Simulation summary

| formula | space group | functional | lowest ω_opt(Γ) (< 0 if imaginary) [1/cm] |
|---|---|---|---|
| lead cadmium telluride (PbCd2Te3) | Pmn21 | r2SCAN meta-GGA | 11.56 |